{"compound": "Pt5Ag", "space_group": "Cmmm, No. 65", "method": "GGA-PBEsol", "bulk elastic modulus [GPa]": 255}
{"compound": "B1 YN", "system": "+3% uniaxial deformation along [001]", "method": "PET-OMAD-S (machine-learned potential)", "energy difference ΔE with respect to the unstrained lattice [meV per atom]": 10.56, "uniaxial tensile stress (negative in compression) [GPa]": 7.468}
{"compound": "CdPbTe2", "space_group": "R3m, No. 160", "method": "r²SCAN", "atomic volume [Å^3/atom]": 40.7}
{"compound": "YFe2Ga2C", "space_group": "P4/mmm", "method": "DFT-LDA", "lowest zone-center optical phonon frequency (negative if imaginary) [1/cm]": 132.3}
{"compound": "BaLuO6Br", "space_group": "P312, No. 149", "system": "under an applied pressure of 6 GPa", "method": "vdW-DF2", "calculated minimum direct energy gap [eV]": 0.484}
{"compound": "RuCoNiAl3", "space_group": "P4mm, No. 99", "system": "-2% equibiaxial strain in (110)", "method": "WC", "DOS near EF (about ±0.2 eV) [states/eV per atom]": 0.386}
{"compound": "V2CAl", "space_group": "R-3m, No. 166", "method": "optB86b-vdW", "DOS near EF (about ±0.2 eV) [states/eV per atom]": 0.849, "mean Fermi speed [10⁵ m/s]": 2.425}
{"compound": "TaNiAl", "space_group": "Imma, No. 74", "method": "rev-vdW-DF2", "remark": "doubtful: it includes the strain energy of another functional's geometry", "formation enthalpy [eV per atom]": -0.44}